Simulation summary

| Crystal | Space group | Case | Functional | Result |
|---|---|---|---|---|
| monoclinic MgRuO<sub>4</sub> | P2/c | (001) slab, 10.1 Å film | PBEsol+DMFT | theoretical band gap 0.00 eV |
| Sb13PSe14Te7 | R3 | - | rVV10 | theoretical gap between the highest occupied and lowest unoccupied levels 0.188 eV |
| orthorhombic Mg<sub>2</sub>Zn<sub>3</sub>SSe<sub>4</sub> | Imm2 | (100) slab, 8.0 Å film | PBEsol | theoretical band gap 2.21 eV |
| cubic RhPtNiGa | F-43m | - | PBEsol | average DOS within approximately ±0.2 eV of the Fermi level 1.133 states/eV per atom; mean Fermi velocity ⟨v<sub>F</sub>⟩ 1.950 10⁵ m/s; spin polarization near the Fermi level -63.96 %; elastic tensor component C<sub>11</sub> 229.4 GPa; elastic tensor component C<sub>12</sub> 229.9 GPa; elastic tensor component C<sub>44</sub> 123.4 GPa |